Relaxed structures from a DFT study of an O vacancy near the interface of amorphous HfO2 on amorphous Al2O3

They can include metastable forms and reference structures, such as a clean host or a free molecule. Learned potentials proposed many of the starting structures, and made any amorphous part.

A periodic cell (Al104Hf80O315), relaxed in HSE06:
499
Lattice="11 11 0 -11 11 0 0 0 23.3476" pbc="T T T"
Al 3.316 7.161 0.007
Al 3.306 18.18 0.029
O 0.76 4.523 0.147
O 0.766 15.529 0.147
Hf 0.046 6.557 0.241
Hf 0.053 17.567 0.227
Hf 1.197 9.517 0.327
Hf -6.308 13.297 0.442
Hf 4.707 13.298 0.439
Hf 1.184 20.511 0.369
O -1.318 3.07 0.505
O 3.762 5.451 0.515
O 2.416 11.186 0.507
O -1.319 14.078 0.506
O 3.762 16.471 0.529
O -3.87 7.271 0.605
O 7.156 7.28 0.568
O -8.594 11.176 0.558
Hf 8.176 12.84 0.807
Hf -2.83 12.852 0.802
Hf -6.497 10.003 0.983
Hf 4.524 9.989 0.957
O 1.743 7.62 1.15
O -0.955 8.229 1.136
Hf 8.079 8.949 1.08
Hf -2.937 8.953 1.07
O -0.93 19.244 1.145
O 1.743 18.611 1.162
O -6.584 7.839 1.343
O 4.427 7.814 1.322
O -2.41 10.992 1.453
O 8.592 10.983 1.476
O -3.541 15.978 1.528
O -3.54 4.991 1.588
O 1 1.953 1.694
O 1.011 12.957 1.673
O -4.685 9.839 1.785
O 6.319 9.821 1.791
Hf -5.661 5.822 1.865
Hf 5.335 5.81 1.863
O -0.823 5.639 2.002
O -6.591 12.15 2.011
O 4.393 12.143 1.997
O -5.95 14.755 1.974
O 5.056 14.755 1.961
O -0.81 16.66 1.995
Hf 0.093 14.788 2.139
Hf 0.073 3.783 2.152
O 0.854 9.89 2.324
O 0.871 20.835 2.374
O 3.405 9.922 2.601
O 7.049 12.747 2.613
O -3.939 12.769 2.618
O -7.575 9.943 2.663
Hf 2.356 11.726 2.74
Hf -8.639 11.742 2.781
O 1.618 4.425 3.082
Hf 2.885 7.982 3.05
Hf -0.352 8.368 3.128
O -2.56 9.038 3.146
O 1.632 15.404 3.088
Hf 2.884 19.011 3.095
O 8.437 9.012 3.164
Hf -0.354 19.307 3.157
Hf -2.578 5.261 3.327
O 3.882 6.259 3.31
Hf -2.582 16.264 3.251
O 3.889 17.28 3.327
Hf -3.619 10.886 3.36
Hf 7.383 10.876 3.369
O -1.47 3.476 3.512
O -4.413 6.461 3.497
O -1.45 14.496 3.494
O -4.373 17.47 3.45
O 1.156 7.223 3.686
Hf -5.71 13.632 3.678
Hf 5.295 13.638 3.672
O 1.172 18.17 3.704
O 3.492 12.815 4.142
O -7.522 12.855 4.143
O -1.594 6.967 4.159
O -1.609 17.922 4.202
O -3.917 3.956 4.328
O -3.89 14.987 4.305
O 1.267 11.873 4.433
O -2.036 11.58 4.46
O 8.958 11.556 4.475
O -9.725 11.84 4.467
Hf 2.619 5.132 4.634
O 4.506 15.232 4.622
Hf 2.599 16.175 4.63
Hf -3.551 7.942 4.725
Hf 7.439 7.903 4.739
O 6.345 9.731 4.721
O -4.603 9.753 4.727
O -6.468 15.231 4.651
O 3.211 8.563 4.915
O -7.798 8.496 4.982
O -0.259 9.173 4.956
Hf -2.611 13.537 5.004
Hf 8.387 13.5 5.041
O -0.247 20.134 4.978
O 6.447 12.549 5.153
O -4.524 12.579 5.165
Hf -0.243 11.114 5.441
Hf 10.762 11.09 5.477
O 1.933 3.491 5.594
Hf -5.295 5.57 5.635
O 1.914 14.522 5.614
O -3.258 6.041 5.741
Hf -5.32 16.527 5.76
O -3.309 17.057 5.848
O -5.245 7.595 5.856
O 5.732 7.569 5.856
O 1.28 6.046 6.036
Hf 4.624 9.263 6.015
O -6.794 11.247 5.983
O -0.969 5.049 6.094
Hf -0.529 7.158 6.051
Hf -6.405 9.262 6.115
O 4.158 11.25 6.11
Hf 2.62 12.627 6.086
O 1.314 17.047 6.065
Hf -0.498 18.167 6.107
O -0.735 2.065 6.178
O -2.416 8.564 6.231
O 8.559 8.603 6.214
Hf -8.355 12.584 6.157
O -0.744 13.076 6.171
O -0.95 16.085 6.199
O 3.766 5.93 6.433
O 3.807 16.89 6.47
O -9.621 10.989 6.829
O 1.38 11.035 6.819
O -2.916 3.147 6.904
O -2.884 14.181 6.875
Hf 0.623 4.09 6.998
O 4.34 13.793 7.027
O -6.614 13.796 7.063
Hf 0.661 15.157 7.055
Hf -5.359 12.194 7.175
Hf 5.643 12.225 7.188
O 0.855 8.228 7.291
O -1.141 10.652 7.343
O 0.889 19.182 7.332
O 9.87 10.613 7.391
O -4.726 5 7.503
Hf -2.581 5.084 7.464
Hf -3.093 9.838 7.549
O 7.705 11.796 7.523
Hf -2.608 16.102 7.515
Hf 2.457 6.952 7.626
Hf 7.91 9.814 7.586
O -5.088 10.102 7.596
O -4.775 15.935 7.61
O 5.862 10.086 7.693
O -3.327 11.851 7.704
Hf 2.572 18 7.675
O 1.571 2.41 7.819
O -1.388 6.864 7.849
O 3.673 8.654 7.83
O -7.325 8.727 7.912
O 1.578 13.397 7.872
O -1.452 17.942 7.872
Hf -1.585 12.826 8.032
Hf -1.596 1.784 8.081
Hf 0.585 9.954 8.326
O -0.95 3.797 8.412
O 1.617 5.217 8.353
O -7.281 11.741 8.429
O 1.514 16.362 8.433
Hf 0.602 20.909 8.356
O -0.888 14.773 8.465
Hf 4.921 15.029 8.641
O 3.88 11.754 8.707
Hf -6.125 14.872 8.743
O 6.005 13.331 8.937
O -2.68 9.152 9.314
O 4.159 16.896 9.328
O -0.062 0.796 9.36
O 4.155 5.82 9.433
O 8.379 9.247 9.39
Hf 4.285 9.864 9.4
O -0.237 11.794 9.401
O -2.652 5.469 9.521
Hf -8.808 12.6 9.596
Hf 2.293 12.662 9.616
O -2.615 16.497 9.552
Hf -6.793 10.208 9.69
O -8.984 10.293 9.743
O 2.059 10.332 9.721
O 3.206 14.509 9.657
O 3.184 3.415 9.838
O 2.041 7.237 9.821
Hf -1.614 7.297 9.842
O -2.552 13.475 9.818
O -0.094 8.732 9.9
Hf -1.605 18.347 9.875
O -0.028 19.641 9.93
O -2.158 2.181 9.996
O 5.81 8.432 10.028
O 2.279 18.299 9.971
O -5.307 8.613 10.124
O -4.957 11.084 10.219
Hf 2.204 5.202 10.285
Hf 2.247 16.223 10.297
Hf -1.433 4.05 10.52
O 5.81 10.908 10.463
Hf -4.331 12.96 10.507
Hf -1.366 15.131 10.523
O 0.741 3.838 10.56
O 0.818 14.84 10.616
O -5.14 14.854 10.663
O 5.63 14.967 10.784
Hf 4.644 7.058 10.907
Hf -6.539 7.205 10.865
Hf 5.641 12.877 10.892
O -0.531 6.065 11.026
Hf -3.771 9.59 11.026
O -7.357 11.876 10.984
O -0.519 17.059 11.039
O 3.584 8.843 11.134
Hf 7.243 9.607 11.092
Hf 1.504 8.739 11.242
Hf -0.821 0.855 11.292
O -7.449 8.984 11.334
O 3.741 12.56 11.277
Hf -0.68 11.634 11.367
Hf 1.471 19.89 11.373
O 1.27 1.465 11.544
O -2.652 7.878 11.473
O -2.649 18.869 11.517
O -2.743 11.387 11.624
O 1.307 12.412 11.562
O 8.233 11.276 11.777
O -0.89 13.58 11.911
O -2.774 4.448 12.041
Al -4.504 4.783 12.04
O 3.203 5.994 11.992
O 6.193 6.377 12.027
O -4.889 6.524 11.997
O 3.216 16.943 12.034
O -0.842 2.708 12.103
O -2.684 15.425 12.079
Al -4.428 15.614 12.081
O -0.037 21.128 12.118
Al 0.882 3.161 12.207
O 0.049 9.99 12.205
Al 0.803 14.128 12.228
Al -8.19 12.112 12.555
O -4.417 13.192 12.605
Al 2.767 12.216 12.746
O 6.494 13.084 12.713
Al -0.262 6.246 12.776
O 1.118 7.411 12.816
Al -0.271 17.252 12.796
O 1.104 18.407 12.845
Al -3.532 7.338 12.961
O -4.131 9.13 12.978
O 6.793 9.057 13.005
Al -3.517 18.291 12.989
O 0.655 4.753 13.1
O -8.887 10.467 13.227
O 0.488 15.686 13.155
O 2.29 2.872 13.284
O 2.153 10.539 13.308
Al 8.132 12.34 13.337
Al -2.798 12.404 13.284
O 2.161 13.874 13.377
O -6.705 11.641 13.545
O -1.939 6.335 13.559
Al 2.74 6.627 13.624
O -1.108 11.724 13.641
O 4.29 11.654 13.648
O -1.94 17.348 13.591
Al 2.754 17.616 13.649
O 9.827 11.752 13.678
O -4.444 4.604 13.835
Al -10.655 10.701 13.883
O -4.376 15.575 13.877
Al -2.655 4.549 13.957
O -7.464 8.209 14.017
O 3.547 8.217 13.994
Al 0.401 10.641 13.957
Al -5.344 12.6 14.031
Al -2.587 15.56 13.998
Al -7.401 10.046 14.228
Al 5.655 12.555 14.207
O -2.369 2.823 14.296
Al 3.605 10.045 14.292
O -2.262 13.83 14.27
O -3.95 11.524 14.419
O 4.386 5.874 14.452
O 7.038 11.465 14.529
O 4.364 16.882 14.502
Al 1.54 4.074 14.644
Al -4.156 9.767 14.633
O -4.25 7.3 14.713
O 6.755 7.286 14.747
Al 6.835 9.702 14.665
Al 1.491 15.062 14.699
O 0.85 1.222 14.902
Al -0.781 2.128 14.919
Al 4.897 7.536 15.017
Al -6.097 7.554 15.019
O 0.85 12.173 14.996
Al -0.749 13.096 14.978
O 1.96 5.835 15.061
Al -5.613 15.61 15.109
Al 5.383 15.623 15.132
O 1.93 16.813 15.06
O -0.181 20.649 15.21
O -0.152 3.811 15.342
O -5.801 9.525 15.265
O 5.187 9.501 15.306
O -0.183 9.614 15.256
O -5.761 13.79 15.32
O 5.241 13.808 15.398
O -0.145 14.769 15.447
O -2.791 9.186 15.599
O 8.229 9.169 15.611
O -7.883 10.859 15.738
O -2.587 5.195 15.786
O 3.117 10.844 15.806
O -2.555 16.19 15.81
Al -2.806 7.297 15.867
Al -2.783 18.297 15.884
O 2.433 3.211 15.956
Al -8.788 12.369 15.997
O 2.432 14.195 15.992
Al 2.218 12.354 16.074
O -1.038 7.07 16.207
O -1.013 18.076 16.21
Al 9.325 10.415 16.342
O -1.408 12.175 16.316
O 9.628 12.213 16.314
Al -0.762 5.175 16.423
Al -1.697 10.384 16.379
Al 0.038 8.431 16.541
Al -0.748 16.18 16.467
Al 0.056 19.459 16.496
O 4.321 7.342 16.675
O -6.678 7.363 16.678
Al 2.26 6.251 16.801
Al 2.267 17.254 16.8
O -5.154 15.88 16.855
O 5.853 15.89 16.879
Al -6.645 10.33 16.978
Al 4.364 10.325 17.029
Al -5.497 13.404 17.103
O 1.629 18.925 17.133
O 1.623 7.919 17.16
Al 5.516 13.414 17.172
Al -3.363 4.668 17.328
O 0.714 5.509 17.343
O -5.682 11.737 17.349
O -3.755 13.853 17.328
Al -3.374 15.661 17.327
O 5.325 11.74 17.367
O 7.254 13.858 17.371
O 0.731 16.515 17.371
O -3.642 7.173 17.471
O -3.633 18.163 17.479
O -3.006 10.957 17.614
O 8.021 10.971 17.609
Al -2.525 12.635 17.562
Al 8.509 12.651 17.565
O -0.65 20.699 17.625
O -0.67 9.679 17.661
O -8.523 12.559 17.713
Al 2.541 3.39 17.759
Al -5.379 7.636 17.809
Al 5.626 7.625 17.802
O 2.504 12.567 17.774
Al 2.551 14.405 17.787
O -1.414 4.382 17.93
O 3.184 5.181 17.884
O 3.202 16.188 17.882
O -5.489 9.35 18.013
O 5.535 9.341 18.034
O -1.399 15.388 17.962
O -8.044 10.084 18.166
O 2.963 10.08 18.21
Al 4.894 4.982 18.426
O -6.593 14.173 18.368
O 4.413 14.184 18.418
Al 4.909 15.996 18.45
Al 2.123 8.664 18.688
Al -4.162 10.267 18.7
Al 6.88 10.259 18.702
Al 2.127 19.668 18.667
O 1.173 3.546 18.934
Al 0.162 5.045 19.021
O 1.187 14.556 18.959
Al 0.16 16.049 19.044
O -1.866 2.057 19.131
O -3.377 5.136 19.065
O -1.892 13.051 19.119
O -3.385 16.125 19.062
O -5.674 6.595 19.171
O 5.322 6.581 19.155
Al -0.301 10.384 19.249
Al -8.313 11.52 19.216
Al -0.299 21.385 19.225
Al -2.995 6.985 19.264
Al 2.695 11.517 19.265
Al -2.983 17.974 19.265
O -1.275 6.901 19.506
O -3.376 8.871 19.495
O 7.659 8.865 19.505
O -10.137 11.642 19.539
O -1.265 17.876 19.513
Al -2.177 3.846 19.579
O 0.863 11.645 19.56
Al -2.179 14.84 19.581
O 0.689 8.997 19.681
O 0.685 19.992 19.655
O 3.065 7.927 19.944
O 3.06 18.935 19.939
O 1.12 6.261 19.952
O 1.124 17.26 19.972
O -4.304 11.438 20.098
O 6.718 11.434 20.098
Al 1.01 2.313 20.191
Al 1.016 13.319 20.206
O -5.654 15.439 20.238
O -8.238 13.003 20.252
O 2.765 13.001 20.303
O 5.361 15.453 20.268
O -1.551 10.794 20.391
O 9.466 10.793 20.388
Al -7.022 14.224 20.37
Al 3.987 14.228 20.392
Al 0.014 18.566 20.448
O -0.725 4.229 20.538
Al 0.008 7.56 20.452
O -7.225 10.654 20.518
O 3.796 10.653 20.538
Al -2.741 12.286 20.527
Al 8.276 12.289 20.532
O -0.727 15.212 20.547
Al 2.693 6.318 20.774
Al 2.699 17.33 20.783
O -3.165 14.047 20.853
O 7.846 14.051 20.858
Al -5.273 6.107 20.982
Al 5.725 6.093 20.954
O -3.736 6.998 20.995
O -3.733 17.986 20.988
O 2.985 4.54 21.113
Al -7.027 8.907 21.142
Al 3.993 8.895 21.138
O 2.996 15.553 21.121
Al -3.762 8.736 21.204
Al 7.259 8.724 21.213
Al -5.732 11.322 21.25
Al 5.297 11.319 21.255
O -5.938 13.259 21.411
O 5.083 13.261 21.419
O -5.345 9.394 21.534
O 5.674 9.383 21.539
Al -4.618 14.491 21.631
Al 6.398 14.505 21.642
O -6.676 6.986 21.713
O 4.33 6.971 21.702
O 0.498 2.422 21.906
O 0.501 13.429 21.916
Al -1.466 10.646 22.138
Al 9.553 10.641 22.133
O 0.07 8.083 22.161
O 0.067 19.096 22.156
O -2.524 12.033 22.303
O 8.489 12.025 22.308
Al -0.617 3.875 22.35
O -4.598 5.112 22.403
O 1.946 6.356 22.42
O -2.62 9.329 22.423
O 8.398 9.328 22.428
Al -0.616 14.878 22.355
O -4.606 16.102 22.371
O 1.947 17.365 22.426
O -1.557 5.537 22.721
O -1.549 16.541 22.709
O -7.881 8.986 22.787
O 3.135 8.975 22.775
Al 2.509 4.573 22.887
O -10.922 10.965 22.902
O 0.073 10.954 22.877
Al 2.52 15.589 22.894
O -5.864 11.408 23.027
O 5.181 11.407 23.03
O -8.172 13.812 23.232
O 2.847 13.829 23.231
Al 1.348 1.569 23.3
Al -3.222 5.738 23.334
Al 1.371 12.586 23.283
O -4.386 13.73 23.293
O 6.633 13.738 23.3
Al -3.228 16.749 23.28
